DFT results

## gas-phase silylation reaction MoBr$_{4}$ + Si$_{2}$H$_{6}$ → Mo(SiH$_{3}$)Br$_{3}$ + SiH$_{3}$Br
ωB97M-V on a saddle from the learned potential OrbMol-v2 results
remark: not checked against measurements; DFT didn't confirm this saddle
transition-state electronic energy relative to the separated reactants (triplet path): 88.0 kJ/mol